Calculated properties

## HfO2, PKA on the O sublattice, monoclinic baddeleyite structure, axes a < b < c, β = 99°, bonded to 4 Hf, 192-atom cell at 0 K, kicked about 3° off the line of one of its bonds, away from that neighbour, 43° from pointing at a bonded neighbour, 129° from the c axis, on a line that passes 0.9 Å from the O atom 3.7 Å ahead
r²SCAN molecular dynamics results
maximum displacement of the primary knock-on atom after a recoil of 11.9 eV: 1.80 Å
maximum displacement of the primary knock-on atom after a recoil of 14.3 eV: 2.14 Å
maximum displacement of the primary knock-on atom after a recoil of 17.2 eV: 2.79 Å
maximum displacement of the primary knock-on atom after a recoil of 20.6 eV: 3.74 Å
maximum displacement of the primary knock-on atom after a recoil of 24.8 eV: 4.97 Å
maximum displacement of the primary knock-on atom after a recoil of 29.7 eV: 5.20 Å